Computed values

According to LAK on r2SCAN geometries, an O atom (bonded to 3 In; to 3 In and 1 Ga without the defect; 3.06 Å from the defect) at an O vacancy (charge +2; the missing O was bonded to 1 In, 1 Ga and 1 Zn; nearest metals Ga at 2.3 Å, In at 2.5 Å, Zn at 2.7 Å, Ga at 2.7 Å and Ga at 3.2 Å) in am-InGaZnO4 (remark: such values missed their lab check; a learned potential made the glass) has a ¹⁷O NMR quadrupolar coupling parameter C_Q of 3.46 MHz.